{"formula": "rhombohedral KSmTe2", "sg": "R-3m", "xc": "derived from HSE06, and from the study of doping limits (r2SCAN+rVV10, against HSE06's band edges)", "energy difference between the n-type and p-type doping limits [eV]": 2.64}
{"formula": "beta-MgPd3", "sg": "Pm-3m", "xc": "r²SCAN", "bulk modulus B [GPa]": 144}
{"formula": "Sr4AuZn3", "sg": "P4/mmm", "xc": "r²SCAN", "mass density [g/cm^3]": 5.36, "energy relative to the most stable decomposition products [meV atom⁻¹]": 55, "cohesive energy E_c [eV/atom]": 2.19, "density of states at the Fermi level [per eV per atom]": 0.68}
{"formula": "B2 TiOs", "sg": "Pm-3m", "case": "neutral V(Os) defect, Os-rich regime", "xc": "r²SCAN", "formation energy [eV]": 2.78}
{"formula": "orthorhombic TcSb2", "sg": "Pnnm", "xc": "r²SCAN", "mean energy for a set of vacant lattice sites [eV]": 2.09}
{"formula": "tetragonal Na4NpSe5", "sg": "I4/m", "xc": "r²SCAN", "area fraction of {001} facets in the Wulff shape [%]": 24}
{"formula": "hexagonal Ti2MnFe3 (21-30)", "sg": "P63/mmc", "xc": "r²SCAN", "work function [eV]": 3.84}
{"formula": "PuNi3-type PrNi3", "xc": "r²SCAN", "V/N [Å^3/atom]": 14.9}
{"formula": "GdInO3", "sg": "P63cm", "case": "(11-20) surface", "xc": "r²SCAN", "E_vac − E_VBM [eV]": 5.86}
{"formula": "triclinic ScInS3 (001)", "sg": "P-1", "xc": "r2SCAN+rVV10", "E_surf [J/m2]": 0.15}
{"formula": "LuN", "sg": "Fm-3m", "xc": "r²SCAN", "mass density [g/cm^3]": 11.81, "energy relative to the most stable decomposition products [meV atom⁻¹]": -730, "cohesive energy E_c [eV/atom]": 6.63, "measured": "density = 11.6 g/cm³"}
{"formula": "tetragonal LaIr2Ge2 (111)", "sg": "P4/nmm", "xc": "r2SCAN+rVV10", "E_surf [J/m2]": 1.69}